Computed values

Task: estimate the HISS result for a Ge dangling bond (backed by two Ge and one O) with Sb in place of the Ge near the interface of GeO2 on Ge(001) (0.8 Å into the Ge from interface 1) (remark: one site in one model; one charge is only metastable; the same calculation in HSE06 missed its lab check).
Answer: defect level (+1/0) above EV of germanium -1.27 eV

Task: estimate the TASK result for a germanium vacancy close to the Ge(001)/SiO2 interface (2.0 Å into the Ge from interface 1, at a site bonded to 4 Ge) (remark: one site in one model; one charge is only metastable; not converged with the cell's size; the same calculation in HSE06 missed its lab check).
Answer: defect level (0/-1) above EV of germanium -0.10 eV, defect level (-2/-3) above EV of germanium 1.02 eV and defect level (-3/-4) above EV of germanium 1.20 eV